DFT results

β-Si3N4 (P63/m), point defect Hg_Si, charge -1, spin 1/2, about Cs symmetry, nucleus: Hg with 4 N at 2.07 to 2.16 Å, part of the defect, 2.16 Å from the atom with the most spin by DD-PBE0 on HSE06 geometries (remark: the isotropic part lacks core polarization) -> ¹⁹⁹Hg isotropic hyperfine parameter a -1023 MHz, anisotropic ¹⁹⁹Hg hyperfine constant b (A∥ = a + 2b) 154 MHz
rock salt MgO, point defect Hg_Mg, charge -1, spin 1/2, about Oh symmetry, nucleus: Hg with 6 O at 2.36 Å, part of the defect and with the most spin by DD-PBE0 on HSE06 geometries (remark: the isotropic part lacks core polarization) -> ¹⁹⁹Hg isotropic hyperfine parameter a 26225 MHz, anisotropic ¹⁹⁹Hg hyperfine constant b (A∥ = a + 2b) 0.00 MHz